First-principles data

Formula	Symmetry	Method	Result
LaPdAs	Cmcm	DFT (r2SCAN)	volume per atom 22.4 Å³ per atom
Sr$_3$Al$_2$P$_4$	C2/c	DFT (r2SCAN)	length of lattice vector a 13.20 Å; cell length b 10.18 Å; cell parameter along the c axis 6.681 Å; conventional unit cell angle β 91.21 deg